First-principles data

Crystal & Space group & System & Method & Remark & ¹⁷⁷Hf Fermi contact hyperfine interaction [MHz] & Dipolar ¹⁷⁷Hf hyperfine coupling constant T (A∥ = a_iso + 2T) [MHz] \\
\hline
HfO2 & Pca2_1 & Ti_Hf-H_i complex, charge +2, spin 1/2, about C1 symmetry, nucleus: Hf with 7 O at 2.03 to 2.23 Å, 3.17 Å from the atom with the most spin & r²SCAN on HSE06 geometries & hardly checked against measurements for such a metal; the electron may be partly the host's own; the isotropic part lacks core polarization & -6.51 & -0.17 \\
HfZrO4 & Pc & Mn on Hf's site, polar orthorhombic phase, Hf and Zr in alternate (001) planes, charge -2, spin 5/2, about C1 symmetry, nucleus: Hf with 7 O at 2.05 to 2.28 Å, 3.69 Å from the atom with the most spin & PBEsol on HSE06 geometries & hardly checked against measurements for such a metal; the isotropic part lacks core polarization & 0.93 & 0.11 \\